Calculated properties

* cubic magnesium titanium carbide MgTi3C [Pm-3m]: MS0 DOS within ~0.4 eV of EF 0.565 states/eV per atom
* Pb2SnS2Se [P-3m1], (10-10) surface, 10.9 Å film: LDA ionization energy 4.97 eV
* Au2Ag3 [C2/m], (001) surface, 13.6 Å film: MS1 calculated VBM–CBM gap 0.00 eV
* triclinic copper niobium oxide Cu3Nb2O8 [P-1], substitutional ruthenium on the copper site (site 1 of 2), substitution level 1/6: r2SCAN (remark: not the ground state) unit cell dimension a 5.239 Å, b 5.729 Å, c-axis length 5.834 Å, average distance from the dopant site to its 4 nearest neighbors 1.994 Å, relative change in volume per atom -3.646 %
* B2 YbZn [Pm-3m], Li substituting for Zn, 1 in 16: r2SCAN substitution energy E_sub 0.76 eV
* MgCdSSe [Pm], (010) surface, 14.6 Å film: LDA electron affinity χ 4.36 eV
* monoclinic niobium molybdenum selenide Nb2MoSe6 [C2/m], atomically thin sheet, 2 monolayers: LDA work function φ 5.48 eV
* monoclinic ordered CdSe0.5Te0.5 [Cm], neutral cadmium interstitial, 32-atom supercell, referenced to the pure elements: HSE06 (remark: doubtful: it includes the strain energy of another functional's geometry) formation energy 2.11 eV
* hexagonal titanium molybdenum silicide TiMoSi(10-10) slab [P-62m], t_film = 11.9 Å: PBEsol specific surface energy 2.60 J/m^2
* triclinic TiCrCo10 intermetallic [P1]: PET-OMat-S (machine-learned potential) volume 11.1 A^3/atom
* monoclinic rubidium potassium iron selenide RbKFe2Se4 [C2], substitutional antimony on the selenium site (5-fold site), substitution level 1/16: r2SCAN net spin magnetic moment per cell 1 μ_B, maximum atom-resolved spin moment 3.426 μ_B
* SrCo2Ga2 [I4/mmm], (100) surface, 6.2 Å film: HSE06 calculated VBM–CBM gap 0.00 eV